DFT results

Compound	Space group	Case	Functional	Remark	Surface energy per unit area [J m-2]
Fe$_{5}$NiPd$_{2}$Pt$_{2}$	P4mm	(110) face, 7.5 Å film	hybrid DFT (HSE06)	doubtful: it includes the strain energy of another functional's geometry	1.80
CaBe2Ge2-type Pd$_{2}$Sb$_{2}$Sr	-	(100) face, 9.3 Å film	hybrid DFT (HSE06)	doubtful: it includes the strain energy of another functional's geometry	0.69
CuGeSr	P$\bar{6}$m2	(11$\bar{2}$0) face, 12.5 Å film	TM	doubtful: it includes the strain energy of another functional's geometry	1.08
CoCuLa$_{2}$O$_{6}$	R$\bar{3}$	(11$\bar{2}$0) face, 8.2 Å film	DFT (r2SCAN)	doubtful	0.98